Calculated properties

compound	space group	method	result
orthorhombic AuPtNi₂	Pmmm	DFT (r2SCAN)	Vzz at the Ni nucleus -2.17 ×10²¹ V/m²; asymmetry parameter η of the Ni EFG tensor 0.71; absolute value of eQV_zz/h at the nickel nucleus 8.49 MHz; highest ν_NQR(Ni) 4.59 MHz
cubic Ti₄Cr₃LaO₁₂	Im-3	r²SCAN+U	Vzz at the La nucleus 0.00 ×10²¹ V/m²; Vzz at the Cr nucleus 1.66 ×10²¹ V/m²; asymmetry parameter η of the Cr EFG tensor 0.81; absolute value of eQV_zz/h at the chromium nucleus 6.04 MHz; highest ν_NQR(Cr) 3.33 MHz; Vzz at the Ti nucleus -2.71 ×10²¹ V/m²
tetragonal Pd₄TiZr₂Sb₄	I-42m	DFT (r2SCAN)	Vzz at the Zr nucleus -1.45 ×10²¹ V/m²; asymmetry parameter η of the Zr EFG tensor 0.00; absolute value of eQV_zz/h at the zirconium nucleus 6.15 MHz; highest ν_NQR(Zr) 1.85 MHz; Vzz at the Ti nucleus -0.65 ×10²¹ V/m²; asymmetry parameter η of the Ti EFG tensor 0.00
cubic Bi₂La₆ON	Fm-3m	r²SCAN+rVV10	Vzz at the N nucleus 0.00 ×10²¹ V/m²
triclinic C₁₁H₈ClN₅O₇	P-1	r²SCAN+rVV10	Vzz at the Cl nucleus 36.9 ×10²¹ V/m²; asymmetry parameter η of the Cl EFG tensor 0.11; absolute value of eQV_zz/h at the chlorine nucleus 72.9 MHz; highest ν_NQR(Cl) 36.5 MHz
β-TaON	P21/c	DFT (r2SCAN)	Vzz at the Ta nucleus -13.6 ×10²¹ V/m²; asymmetry parameter η of the Ta EFG tensor 0.75; absolute value of eQV_zz/h at the tantalum nucleus 1042 MHz; highest ν_NQR(Ta) 210 MHz; Vzz at the O nucleus -2.97 ×10²¹ V/m²; asymmetry parameter η of the O EFG tensor 0.91
monoclinic Tl₄OBrF	P2₁/m	r²SCAN+rVV10	Vzz at the O nucleus -1.22 ×10²¹ V/m²; asymmetry parameter η of the O EFG tensor 0.56; absolute value of eQV_zz/h at the oxygen nucleus 0.752 MHz; highest ν_NQR(O) 0.214 MHz; Vzz at the Br nucleus -6.58 ×10²¹ V/m²; asymmetry parameter η of the Br EFG tensor 0.14
orthorhombic FeMnB	Pnma	DFT (r2SCAN)	Vzz at the B nucleus -0.41 ×10²¹ V/m²; asymmetry parameter η of the B EFG tensor 0.90; absolute value of eQV_zz/h at the boron nucleus 0.402 MHz; highest ν_NQR(B) 0.227 MHz
rhombohedral Cu₄BaP₁₀	R3m	DFT (r2SCAN)	Vzz at the Ba nucleus -1.99 ×10²¹ V/m²; asymmetry parameter η of the Ba EFG tensor 0.00; absolute value of eQV_zz/h at the barium nucleus 11.3 MHz; highest ν_NQR(Ba) 5.67 MHz
orthorhombic GaSr₂Ge	Amm2	DFT (r2SCAN)	Vzz at the Ga nucleus -2.60 ×10²¹ V/m²; asymmetry parameter η of the Ga EFG tensor 0.19; absolute value of eQV_zz/h at the gallium nucleus 10.7 MHz; highest ν_NQR(Ga) 5.41 MHz; Vzz at the Ge nucleus -4.86 ×10²¹ V/m²; asymmetry parameter η of the Ge EFG tensor 0.89
orthorhombic Mo₂Nb₂Hf	Cmcm	DFT (r2SCAN)	Vzz at the Hf nucleus -6.33 ×10²¹ V/m²; asymmetry parameter η of the Hf EFG tensor 0.14; absolute value of eQV_zz/h at the hafnium nucleus 515 MHz; highest ν_NQR(Hf) 110 MHz
monoclinic Bi₂AgBa₂	C2/m	r²SCAN+rVV10	Vzz at the Ag nucleus 13.8 ×10²¹ V/m²; asymmetry parameter η of the Ag EFG tensor 0.40
YZnSi	I41md	DFT (r2SCAN)	Vzz at the Y nucleus 0.57 ×10²¹ V/m²; asymmetry parameter η of the Y EFG tensor 0.56; Vzz at the Zn nucleus 2.79 ×10²¹ V/m²; asymmetry parameter η of the Zn EFG tensor 0.13; absolute value of eQV_zz/h at the zinc nucleus 8.22 MHz; highest ν_NQR(Zn) 2.46 MHz
hexagonal Nb₃C₂S	P6₃/mmc	DFT (r2SCAN)	Vzz at the C nucleus 0.00 ×10²¹ V/m²; Vzz at the S nucleus 4.09 ×10²¹ V/m²; asymmetry parameter η of the S EFG tensor 0.00; absolute value of eQV_zz/h at the sulfur nucleus 6.86 MHz; highest ν_NQR(S) 3.43 MHz
tetragonal InCa₂SbN	P4/mmm	DFT (r2SCAN)	Vzz at the Ca nucleus -7.53 ×10²¹ V/m²; asymmetry parameter η of the Ca EFG tensor 0.02; absolute value of eQV_zz/h at the calcium nucleus 7.43 MHz; highest ν_NQR(Ca) 1.59 MHz; Vzz at the In nucleus -16.4 ×10²¹ V/m²; asymmetry parameter η of the In EFG tensor 0.00
Mg3Sc2TaN6	C2/m	DFT (r2SCAN)	Vzz at the Sc nucleus 0.78 ×10²¹ V/m²; asymmetry parameter η of the Sc EFG tensor 0.31; absolute value of eQV_zz/h at the scandium nucleus 4.13 MHz; highest ν_NQR(Sc) 0.877 MHz; Vzz at the Ta nucleus -2.81 ×10²¹ V/m²; asymmetry parameter η of the Ta EFG tensor 0.47
La2YSnO	P4/mmm	DFT (r2SCAN)	Vzz at the La nucleus -6.76 ×10²¹ V/m²; asymmetry parameter η of the La EFG tensor 0.05; absolute value of eQV_zz/h at the lanthanum nucleus 33.7 MHz; highest ν_NQR(La) 7.21 MHz; Vzz at the Y nucleus -11.2 ×10²¹ V/m²; asymmetry parameter η of the Y EFG tensor 0.00
orthorhombic AlPtRh₂	Cmmm	DFT (r2SCAN)	Vzz at the Rh nucleus 4.28 ×10²¹ V/m²; asymmetry parameter η of the Rh EFG tensor 0.58; Vzz at the Al nucleus -0.87 ×10²¹ V/m²; asymmetry parameter η of the Al EFG tensor 0.21; absolute value of eQV_zz/h at the aluminum nucleus 3.09 MHz; highest ν_NQR(Al) 0.919 MHz
hexagonal K₃P	P6₃/mmc	r²SCAN+rVV10	Vzz at the P nucleus 0.83 ×10²¹ V/m²; asymmetry parameter η of the P EFG tensor 0.00
monoclinic CaGa₃CmO₇	P2₁	DFT (r2SCAN)	Vzz at the Ca nucleus -4.27 ×10²¹ V/m²; asymmetry parameter η of the Ca EFG tensor 0.24; absolute value of eQV_zz/h at the calcium nucleus 4.21 MHz; highest ν_NQR(Ca) 0.897 MHz
Nb3CoB7	Cmcm	DFT (r2SCAN)	Vzz at the Co nucleus 2.24 ×10²¹ V/m²; asymmetry parameter η of the Co EFG tensor 0.06; absolute value of eQV_zz/h at the cobalt nucleus 22.8 MHz; highest ν_NQR(Co) 4.88 MHz
akatoreite (Mn₉Al₂Si₈O₃₂H₈)	-	r²SCAN+U	Vzz at the Al nucleus 1.15 ×10²¹ V/m²; asymmetry parameter η of the Al EFG tensor 0.75; absolute value of eQV_zz/h at the aluminum nucleus 4.08 MHz; highest ν_NQR(Al) 1.13 MHz
tetragonal Sn₂AlTi₅	I4/mcm	DFT (r2SCAN)	Vzz at the Al nucleus 0.59 ×10²¹ V/m²; asymmetry parameter η of the Al EFG tensor 0.00; absolute value of eQV_zz/h at the aluminum nucleus 2.09 MHz; highest ν_NQR(Al) 0.628 MHz; Vzz at the Sn nucleus 8.93 ×10²¹ V/m²; asymmetry parameter η of the Sn EFG tensor 0.76
monoclinic InZn₅	C2/m	DFT (r2SCAN)	Vzz at the In nucleus 19.8 ×10²¹ V/m²; asymmetry parameter η of the In EFG tensor 0.15; absolute value of eQV_zz/h at the indium nucleus 370 MHz; highest ν_NQR(In) 61.5 MHz